compound & space group & system & functional & remark & result \\
\hline
ordered Hf0.5Ti0.5Ru & Fm-3m, No. 225 & - & PBEsol & doubtful & mean Fermi velocity ⟨v_F⟩ 4.714 10⁵ m/s \\
AlNi2Pd & P4/mmm, No. 123 & - & r2SCAN+rVV10 & - & DOS within ~0.2 eV of E_F 0.597 states/eV per atom; mean Fermi velocity ⟨v_F⟩ 3.274 10⁵ m/s; spin polarization around the Fermi energy -64.91 %; largest local magnetic moment (spin contribution) 0.446 μ_B \\
In2Bi2S5O & P1, No. 1 & - & MACE-MPA-0 (machine-learned potential) & - & arithmetic mean of the Voigt and Reuss shear moduli 14.77 GPa; modulus of elasticity (Hill average) 40.21 GPa; highest zone-center phonon frequency of the computed cell 445.7 1/cm; energy of mixing ΔE_mix (reference states: BiInO3 and BiInS3, both in space group R-3) 30.36 meV per atom; Poisson's ratio ν_H in the Hill approximation 0.361; v_L (polycrystal) 3.441 km s⁻¹ \\
Ti3GaC & Pm-3m & - & r²SCAN & - & DOS within ~0.2 eV of E_F 0.568 states/eV per atom; ħω_p (directional average) 3.067 eV; bulk resistivity × MFP, directional mean 15.89 10⁻¹⁶ Ω m² \\
HgZn2AsI3 & Pm, No. 6 & +0.8% (010) biaxial strain & r²SCAN & - & mean atomic volume 35.3 Å^3/atom \\
ordered In0.25Ga0.75Sb0.5As0.5 & R3m, No. 160 & - & PBEsol & - & lowest optical-branch frequency at the BZ center (negative for an imaginary mode) 34.62 1/cm; average κ_L at 300 K 13.20 W m-1 K-1; in-plane (⊥ c) lattice thermal conductivity at 300 K 14.34 W m-1 K-1; average lattice thermal conductivity of the isotopically pure crystal at 300 K 13.35 W m-1 K-1 \\
PbCuF6 & R-3, No. 148 & - & PBEsol & - & density 5.411 g/cm³; average nearest-neighbor distance ⟨d_NN⟩ 1.978 Å; unit-cell edge length a 5.388 Å; c 14.09 Å; ⟨d_NN⟩ (Cu site, 6-fold coordination) 1.958 Å \\
Sr2LaFeO6 & Fm-3m & - & r2SCAN+SOC & not the ground state & largest local magnetic moment (spin contribution) 2.641 μ_B; maximum on-site orbital magnetic moment (absolute value) 0.004 μ_B \\
ZnTi2Sb3 & P-4m2, No. 115 & - & PBEsol & - & mean atomic volume 19.6 Å^3/atom \\
CsHF & C2/m, No. 12 & -0.75% [100] uniaxial strain & CAM-B3LYP & - & computed band gap E_g 10.28 eV \\
ordered KZnP0.5As0.5 & P-6m2, No. 187 & - & r²SCAN & - & κ_L,c(300 K) 1.208 W m-1 K-1 \\
NaH2N & Pmmn, No. 59 & - & PBEsol & - & orientationally averaged electronic relative permittivity ε_r,∞ 3.007; n_∞ (orientational average) 1.734 \\